First-principles data

Crystal & Space group & System & Method & Remark & Result \\
\hline
CH₃OH* → CH₂OH* + H* on ethylbenzene-precovered Ru(0001) (1.3 molecules/nm²) & - & 1.59 nm² cell, PhEt: ethylbenzene & rev-vdW-DF2 & this method missed its lab check on clean surfaces' barriers & energy barrier for the surface reaction from the adsorbed initial state 0.75 eV; Ea,rev (from separately adsorbed products) 1.05 eV \\
the gas-phase dissociative ionization e⁻ + ZnCl(OEt) → Zn(OEt) + Cl⁺ + 2 e⁻ & - & - & r²SCAN-D4//ωB97X-D3(BJ) & not checked against measurements & thermochemical onset at 0 K 17.47 eV \\
amorphous Ta₂O₅ with 4.7 OH per 100 Å² of surface & - & reaction C6H6N* + H2 → aniline + H* at a full inhibitor layer of aniline (bound by aniline + OH* → C6H6N* + H2O; 3.9 per nm²), 1.27 nm² cell, gas at 10 Pa & transition-state theory on r²SCAN+rVV10 & this method missed its lab check on layers' densities and losses; one patch of a glass that a learned potential made; the slab has a lower form & log10 of the desorption rate constant of the gaseous product in s⁻¹ at 250 °C 12.0; log10 of the reaction probability per impingement at T = 250 °C -14.5 \\
Al₃Ti & I4/mmm, no. 139 & 0.2 at.% excess Al, D022 structure & r²SCAN + dilute-defect thermodynamics & this method missed its lab check on diffusion in compounds; uses lower magnetic states in which it wasn't relaxed & Ea = E_f + Em for diffusion in the ab plane mediated by Ti antisite-vacancy pairs at 300 °C, effective value 6.54 eV \\
Pt2Si & I4/mmm & Si on Pt's site paired with one Pt vacancy & DFT-r2SCAN & not checked against measurements; a lower path may exist & ΔVm for basal-plane hops 5.9 Å^3; ν* (Vineyard), ⊥ c 0.39 THz; magnitude of the imaginary frequency at the saddle point for basal-plane migration 1.8 THz \\
gas-phase O⁺ formation via e⁻ + CdO → Cd + O⁺ + 2e⁻ & - & - & ωB97M-V//ωB97X-D3(BJ) & not checked against measurements; unsure, as CCSD(T) disagrees; spin-contaminated; the neutral has a lower form & thermochemical onset at 0 K 14.62 eV \\
M-phase (P21/c) HfO₂ (100) film with 6 layers of metal ions and vacuum on both sides & - & with 3 H2O taken up on each face per 27 Å² cell & r²SCAN+rVV10 & not checked against measurements; some molecules are loosely bound and turn easily; sensitive to the arrangement of H & mean d(M–O_4c) on the higher-E_vac face 2.18 Å; average net Bader charge of O with 4 cation neighbors at the face with the higher E_vac -1.35 e; mean d(cation–OH) for OH bonded to 1 cation on the face with higher E_vac 2.03 Å; atoms-in-molecules (AIM) charge averaged over OH species bonded to 1 cation on the face with the higher-lying vacuum level -0.66 e; ⟨d(OH–cation)⟩ for OH shared by 2 cations (higher-vacuum-level surface) 2.11 Å; average partial charge (Bader) on OH attached to 2 cations on the face where the vacuum level is higher -0.67 e \\
HN(CH₃)₂* → N(CH₃)₂* + H* on Ir(111) & - & - & r²SCAN+rVV10//rev-vdW-DF2 & not checked against measurements & reaction energy E_rxn, non-interacting separate adsorbates 0.28 eV \\
Cl at the Σ3 (111)[1-10] symmetric tilt grain boundary in bcc Mo & - & one solute atom per 0.69 nm² & DFT-r2SCAN & only its sign was checked against measurements & change in ideal work of separation per segregant atom, Rice-Wang thermodynamic model, segregant at its most favourable site on either fracture surface (negative if embrittling) -4.40 eV; solute-induced change in work of separation, with the solute at its most stable site on either fracture surface -1.02 J m⁻² \\
amorphous In-Ga-Zn-O (In:Ga:Zn = 5:1:3) & - & - & DFT-r2SCAN & a learned potential made the glass & percentage of Zn atoms with coordination number 3 1 %; percentage of Zn atoms with coordination number 4 75 %; percentage of Zn atoms with coordination number 5 24 %; percentage of Zn atoms with coordination number 6 1 % \\
YZnSn & P63/mmc & r2SCAN structure & DFT-HSE06 & - & ballistic conductance per unit area across the (0001) plane 0.0949 ×10¹⁵ S/m²; ballistic conductance per unit area across the (101̄0) plane 0.145 ×10¹⁵ S/m²; ballistic conductance per unit area across the (112̄0) plane 0.145 ×10¹⁵ S/m²; ballistic conductance per unit area across the (101̄1) plane 0.144 ×10¹⁵ S/m² \\
Mn-decorated Σ9 (114)[11̄0] symmetric tilt grain boundary in fcc Cu & - & substituting for Cu, 3.69 solute atoms per nm² & DFT (LDA) & a lower structure may exist & Mn solute magnetic moment 3.36 Bohr magnetons \\